First-principles data

Fe₉W₂Zr (space group R3̄m, no. 166) by r2SCAN with spin–orbit coupling => orbital magnetic moment of zirconium with spins along c -0.019 μB, orbital magnetic moment of tungsten with spins along c 0.049 μB, m_orb(Zr) for M ∥ a -0.026 μB, m_orb(W) for M ∥ a 0.061 μB
Au₂BaGa (space group Pnma, no. 62) by r2SCAN meta-GGA => Vzz at the Au nucleus -31.5 ×10²¹ V/m², asymmetry parameter η of the Au EFG tensor 0.70
AuMg₂PtSc₂Zn₂ (space group P4̄m2, no. 115) by r2SCAN meta-GGA => Vzz at the Au nucleus -1.50 ×10²¹ V/m², asymmetry parameter η of the Au EFG tensor 0.00, modulus of the gold nuclear quadrupole coupling e²Qq/h 19.9 MHz, highest ν_NQR(Au) 9.95 MHz
In₃Ir₂Mg₃Rh (space group P6̄2m, no. 189) by r2SCAN meta-GGA => modulus of the iridium nuclear quadrupole coupling e²Qq/h 20.1 MHz, highest ν_NQR(Ir) 10.0 MHz
CoO₈P₂Pb (space group C2/m, no. 12) by r2SCAN+U => Co spin moment magnitude (with SOC) 2.59 μB
Co₃MnTi₂ (space group P6₃/mmc, no. 194) by r2SCAN with spin–orbit coupling => orbital magnetic moment of titanium with spins along c -0.036 μB, orbital magnetic moment of manganese with spins along c 0.014 μB, m_orb(Ti) for M ∥ a -0.033 μB, m_orb(Mn) for M ∥ a 0.017 μB
GaVF4 (space group C2/c) by r2SCAN with spin–orbit coupling => m_orb(V) for M ∥ [1 0 −0.05] -0.041 μB
GeSb₂Te₄ (0001) (R3̄m)/Ho₂O₂Se (0001) (P3̄m1) heterointerface by r2SCAN+rVV10 with HSE06 band edges (remark: 4f levels left out; this method missed its lab check) => VBM of the film relative to the substrate 0.14 eV, CBM of the film relative to the substrate -2.69 eV
CoZr₂ (space group I4/mcm, no. 140) by r2SCAN meta-GGA => antiferromagnetic-to-paramagnetic transition temperature 159 K, MFA critical temperature Tc 223 K, asymptotic Curie temperature -24 K
P4mm BaTiO3(100) on Fd-3m Si(100) by r2SCAN+rVV10 => shortest film–substrate distance 1.68 Å
Bi₅SbSr₈ (space group I4̄, no. 82) by r2SCAN+rVV10 => DOS at the Fermi level (SOC included) 0.42 per eV per atom
Bi₇O₁₈Ta₃ (space group P1, no. 1), Oᵢ by r2SCAN with HSE06 band edges (remark: further charges may be stable) => (-1/-2) level relative to the valence band maximum 0.88 eV, (-1/-2) level's depth below the conduction band minimum 2.78 eV
BrH₂O₆RbSe₂Zn (space group P2/c, no. 13), at 300 K by r2SCAN meta-GGA => v_median of heat carriers along the axis of smallest κ 1.1 km/s, median lifetime of the phonons responsible for heat conduction along the hardest heat-flow direction 7.8 ps
In2CrTe4 (space group P-3m1) by r2SCAN+rVV10 => B/G 2.72
B₂Ba₂CaO₆ (space group C2/m, no. 12), Vac_Ba by HSE06 hybrid DFT (remark: further charges may be stable) => (0/-1) level relative to the valence band maximum 0.53 eV, (0/-1) level's depth below the conduction band minimum 5.36 eV
Sn (100)/rock salt-type KCl (001) stack by r2SCAN+rVV10 => interfacial distance 3.50 Å
FeIrSc (space group Imma, no. 74) by r2SCAN with spin–orbit coupling => m_orb(Sc) for M ∥ a -0.017 μB, m_orb(Ir) for M ∥ a 0.033 μB, orbital magnetic moment of scandium with spins along c -0.041 μB, orbital magnetic moment of iridium with spins along c 0.043 μB
AgFeZn (space group P4/nmm, no. 129) by r2SCAN with spin–orbit coupling => magnetocrystalline anisotropy coefficient 0.87 MJ/m³, magnetocrystalline anisotropy (MCA) 0.23 meV per magnetic atom
Cl₈H₂KMn (space group P1̄, no. 2) by r2SCAN+U+rVV10 => shortest H–Cl bond length 1.29 Å, shortest Mn–Cl bond length 2.26 Å, shortest K–Cl bond length 3.12 Å
LiBaHgF6 (space group P312) by r2SCAN meta-GGA => spin-wave stiffness 191 meV Å², exchange stiffness constant Aex 0.52 pJ/m
RbSnVCl6 (space group P312) by r2SCAN with spin–orbit coupling => magnetocrystalline anisotropy coefficient -0.11 MJ/m³, magnetocrystalline anisotropy (MCA) -0.19 meV per magnetic atom
CoNiO₆Y₂ (space group R3̄, no. 148) by r2SCAN meta-GGA => Curie point 259 K, MFA critical temperature Tc 374 K, asymptotic Curie temperature 356 K, energy width of the spin-wave spectrum 278 meV, spin-wave stiffness 259 meV Å², exchange stiffness constant Aex 2.9 pJ/m
MoO₂ (100) (P2₁/c)/ZnAl₂O₄ (111) (Fd3̄m) junction by r2SCAN+rVV10 => interface dipole -2.22 eV
HgCdS2 (space group Pna21) by r2SCAN+rVV10 => Hg root mean square displacement (1D RMSD) at 0 K 0.048 Å, Cd root mean square displacement (1D RMSD) at 0 K 0.048 Å, S root mean square displacement (1D RMSD) at 0 K 0.054 Å
SrGa2O4 (space group P21/c), Mg on Ga's site, site 4e at 0.4 0.63 0.59, in the growth that favours it most by r2SCAN with HSE06 band edges => defect formation energy at mid-gap 0.95 eV
epsilon-bismuth oxide, CB electrons by r2SCAN with spin–orbit coupling => Seebeck coefficient α for a doping density of 1e+21/cm³ at 300 K -39 μV/K
amorphous Al85La10Ba5 oxide by r2SCAN+U with HSE06's shift (remark: a learned potential made the glass) => theoretical Tauc bandgap Eg 5.841 eV, index of refraction at 633 nm 1.717
CuFeNNi₂ (space group P4/mmm, no. 123) by r2SCAN with spin–orbit coupling => m_orb(Fe) for M ∥ a 0.027 μB
amorphous Ti₀.₃₉Al₀.₃W₀.₂₅Ta₀.₀₆ by r2SCAN meta-GGA (remark: a learned potential made the glass; the density missed its lab check) => Young's modulus of elasticity 123.181 GPa
AuFe₃O (space group Cmcm, no. 63) by r2SCAN meta-GGA => Vzz at the Au nucleus -5.08 ×10²¹ V/m², asymmetry parameter η of the Au EFG tensor 0.38, modulus of the gold nuclear quadrupole coupling e²Qq/h 67.2 MHz, highest ν_NQR(Au) 34.4 MHz
HfRhZr (space group I4mm, no. 107) by r2SCAN meta-GGA => lowest plasmon frequency 9.51 eV, spectral width of the hyperbolic regime 0.00 eV
Cs3AuHCl (space group P21/m), 197Au Mössbauer spectrum by r2SCAN+rVV10 => ΔEQ(Au) 0.08 mm/s, Vzz at the Au nucleus 0.65 ×10²¹ V/m², asymmetry parameter η of the Au EFG tensor 0.89